First-principles data

NbSe2Br2, nanosheet by HSE06@PBE => theoretical largest energy gap near the Fermi level 1.723 eV, theoretical occupied-unoccupied gap 1.723 eV
YIn2AlO6 in R3, neutral oxygen vacancy (site 2 of 2), 40-atom supercell, referenced to the pure elements by RPBE (remark: doubtful: it includes the strain energy of another functional's geometry) => formation energy 4.14 eV
YCBr, substitutional nitrogen impurity at the carbon site in a sheet, doped with 25% nitrogen by PBE+SOC => N(E) within ~0.4 eV of E_F 0.197 states/eV per atom
Cu3Al2, (001) slab, ~8 Å thick ({210} of the parent cubic lattice) by PBE => N(E) within ~0.2 eV of E_F 0.340 states/eV per atom